Simulation summary

| compound | system | method | remark | lowest harmonic frequency in the band [cm⁻¹] | harmonic frequency ω of the band's highest-frequency mode [cm⁻¹] | harmonic IR band position for out-of-plane polarization [cm⁻¹] | ω_harm (E ∥ surface) [cm⁻¹] |
|---|---|---|---|---|---|---|---|
| 2×1-reconstructed (001) face of Si0.5Ge0.5 otherwise covered with hydrogen | band of the umbrella of SiH3 bonded to Si (2 modes per cell) at the reacting site after the step Si2H6(g) → SiH3* + SiH3* (at the two atoms of one dimer (bare Si and bare Si)), 2.5 nm² supercell | r2SCAN+rVV10 | the product may have lower forms | 849 | 865 | 865 | 849 |